Calculated properties

SnPtZr (space group No. 216), uniaxially strained by +3% along [001] | DSH | calculated band gap 0.96 eV
D022 Ni3W | DFT (r2SCAN) | electronic DOS in a window of about ±0.2 eV centered on the Fermi energy 0.645 states/eV per atom | mean Fermi speed 3.269 10⁵ m/s | polarization-averaged intraband plasma energy 4.312 eV | unscreened plasma energy in the basal plane 4.954 eV | free-carrier plasma energy in the c direction 2.586 eV | (ρλ)_avg over directions 9.898 10⁻¹⁶ Ω m²
Al2Mo3Nb2Ta (space group No. 5) | rVV10 | calculated band gap 0.00 eV
β-gallium oxide, uniaxially strained by -1% along [010] | DFT (r2SCAN) | strain energy per atom 0.953 meV atom⁻¹ | σ (uniaxial, tension positive) -2.918 GPa
ordered Sr0.5Ca0.5O (space group No. 166) | DFT-PBEsol | compression modulus 103 GPa
CdCu2GeS2Se2 (space group No. 42) | DFT (r2SCAN) | E_f -0.47 eV/atom
Zn3CdTeSe3 (space group No. 6) | DFT (r2SCAN) | average electron effective mass 0.11 m₀
Ga2CuPSe2 (space group No. 119) | Hartree-Fock | calculated band gap 7.67 eV
Sn3La6O2 (space group No. 139) | DFT-PBEsol | electronic DOS in a window of about ±0.4 eV centered on the Fermi energy 0.574 states/eV per atom | arithmetic mean of the Voigt and Reuss shear moduli 30.33 GPa | VRH Young's modulus 78.52 GPa | C11 98.64 GPa | C12 51.41 GPa | C13 38.81 GPa
CuSrP (space group No. 187) | DFT-PBEsol | electronic DOS in a window of about ±0.2 eV centered on the Fermi energy 0.262 states/eV per atom | mean Fermi speed 3.396 10⁵ m/s | arithmetic mean of the Voigt and Reuss shear moduli 48.57 GPa | VRH Young's modulus 119.4 GPa | C11 163.4 GPa | C12 47.51 GPa
Sn3CdTe4 (space group No. 123) | AM05 | electronic DOS in a window of about ±0.2 eV centered on the Fermi energy 0.206 states/eV per atom
ZnLi3 (space group Pm-3m), on the lattice of ZnAg3 | DFT-PBEsol | calculated band gap 0.00 eV
tungsten dinitride (WN2) (space group No. 227), +2.4% biaxial strain parallel to (001) | PET-OMAD-S (machine-learned potential) | strain energy per atom 7.726 meV atom⁻¹ | average in-plane stress (σxx + σyy)/2 (tensile > 0) 2.036 GPa
Al2Cu2Ru (space group No. 8) | DFT-PBEsol | E_f -0.28 eV/atom
Cr4N (space group No. 65), at 5 GPa | DFT-PBEsol | calculated band gap 0.00 eV
CuAgF6 (space group No. 148), +1.2% biaxial strain parallel to (11-20) | DFT (r2SCAN) | magnetic moment 0.00 Bohr magnetons per atom
zinc metasilicate (ZnSiO3) (space group No. 161) | r2SCANh | calculated band gap 5.62 eV
GeSi2 (space group No. 119), -3% biaxial strain parallel to (001) | M11 | calculated minimum direct energy gap 5.501 eV
GaTi6C (space group No. 148) | DFT-PBEsol | lowest zone-center optical phonon frequency (negative if imaginary) 103.7 cm-1
Al2In2N3P (space group No. 156) | hybrid DFT (HSE06) | lowest zone-center optical phonon frequency (negative if imaginary) 32.83 cm-1
Ga2Al2SrBaO8 (space group No. 147) | DFT (LDA) | calculated band gap 3.69 eV
Sn4HfS6Se4 (space group No. 156), -1.5% biaxial strain parallel to (0001) | PET-OMat-S+D3(BJ) (machine-learned potential) | atomic volume 23.1 Å³/atom
ScAlN2 (space group Pmmn), +1.5% uniaxial strain along [100] | DD-RSH-CAM | calculated minimum direct energy gap 2.360 eV
SrCaAuSb (space group F-43m) | DFT-PBEsol | lowest zone-center optical phonon frequency (negative if imaginary) 45.22 cm-1